First-principles data

According to DFT (r2SCAN), KAlW2O8 in P-3m1 has a mean K Bader volume of 18.8 Å^3, a mean Al Bader volume of 3.2 Å^3, a mean W Bader volume of 11.8 Å^3 and a mean O Bader volume of 17.3 Å^3.
At the r²SCAN+rVV10 level, RbAc2AgS4 in Cmcm shows a nearest-neighbour Ag–S distance of 2.57 Å, a nearest-neighbour Ac–S distance of 2.95 Å and a nearest-neighbour Rb–S distance of 3.35 Å.
At the DFT (r2SCAN) level, ScV2Fe9 in R-3m shows a density of states at the Fermi energy of 0.57 per eV per atom.
At the DFT (r2SCAN) level, Ti6Zn2CN in Fm-3m shows an unscreened intraband plasma energy of 3.35 eV, a lowest plasmon energy of 15.76 eV, a solar energy absorption of an opaque layer of 48 %, a VLT (10 nm film) of 18 % and an average interband ε₂ between 800 and 2500 nm of 17.
At the DFT (r2SCAN) level, CdBe2Se3 in Fdd2 shows an effective hole mass parallel to a of 0.39 mₑ, a hole effective mass along the c axis of 0.82 mₑ and a hole effective mass along b of 3.1 mₑ.
According to DFT (r2SCAN), NdCrOSe2 in C2/m has a bulk modulus K of 100 GPa.
According to DFT (r2SCAN), RuIrSi2 in Cm has a bulk modulus K of 264 GPa.
According to DFT (r2SCAN), CaRh2P2 in P-3m1 has an ε_2^inter(0.5 eV) of 29, an ε_2^inter(0.75 eV) of 20, an ε_2^inter(1 eV) of 21, an ε_2^inter(1.25 eV) of 6.3, an ε_2^inter(1.5 eV) of 7.3 and an ε_2^inter(2 eV) of 13.
At the DFT (r2SCAN) level, Ce3O3S2 in Pnma shows a S 3p orbital occupancy per atom of 4.6 and a centroid of the occupied S 3p PDOS (E_F = 0) of -2.88 eV.
At the DFT (r2SCAN) level, Mg2Ge3O8 in C2/m shows an E_form of -2.19 eV/atom.
At the DFT (r2SCAN) level, ZrPtIn2 in Cmcm shows an atomic volume of 20.4 Å^3/atom.
According to r²SCAN+rVV10, Tl2Ag2SnTe4 in Fmm2 has an electron effective mass along the c axis of 0.21 mₑ, an electron effective mass along a of 0.24 mₑ and a m_e*[010] of 0.29 mₑ.
At the r²SCAN+rVV10 level, CH6MnN10 in P21/c shows a stiffness matrix element C44 of 6.3 GPa, a stiffness matrix element C55 of 17.6 GPa, a stiffness matrix element C66 of 9.5 GPa, a stiffness matrix element C15 of -1.1 GPa, a stiffness matrix element C25 of 0.4 GPa and a stiffness matrix element C35 of -10.6 GPa.
According to DFT (r2SCAN), ZrNb3C4 in Cmmm has a maximum ρλ over the transport axes of 10.7 ×10⁻¹⁶ Ω m².
At the DFT (r2SCAN) level, Cs3Tl(SeO4)2 in P-3m1 shows a computed lowest direct energy gap with spin–orbit effects of 4.22 eV.
According to DFT (r2SCAN), CoGe in P63/mmc has an ε_2^inter(3 eV) of 9.6 and an ε_2^inter(5 eV) of 17.